Computed values

ordinary Si–O bond in the vicinity of the interface of amorphous Y$_{2}$O$_{3}$ on amorphous SiO$_{2}$, 0.7 Å into the amorphous SiO2 from interface 1, total charge 0, reaction: among the atoms of Si-O + a free H atom, a step that breaks Y-O, Y-O and Si-O and forms Y-O, Y-O, Y-O and O-H / r2SCAN+rVV10 (remark: one path at one site in one model; an end point may not be fully relaxed; may include a change elsewhere in the stack; not checked against measurements) / energy of the initial state relative to the neutral site alone and a free H atom: 0.01 eV / energy of the final state relative to the neutral site alone and a free H atom: -0.47 eV
near-interface O vacancy in SiO$_{2}$/Si(110), 5.0 Å into the amorphous SiO2 from interface 1, total charge 0, reaction: Si-Si + a free H atom → Si• + H-Si, or a bridge of H / HISS (remark: one path at one site in one model; not checked against measurements) / energy of the initial state relative to the neutral site alone and a free H atom: 0.11 eV / energy of the transition state relative to the neutral site alone and a free H atom: 1.56 eV / energy of the final state relative to the neutral site alone and a free H atom: -1.48 eV